DFT results

We ran r2SCAN+rVV10 on substitutional W_Zr defect at the (010) 180° domain wall of Pca2_1 ZrO2 (Pbca-like wall, tetragonal mode reversed, polar layers in registry, charge state +2, defect at (0, 0, 0) in the nonpolar parent cell, one defect per 54 Å² of wall) and found that its shortest bond of W (at its best place at the wall) is 1.82 Å, its Bader charge of W (at its best place at the wall) is 3.15 e, its shortest bond of W (in its preferred domain) is 1.82 Å and its Bader charge of W (in its preferred domain) is 3.15 e.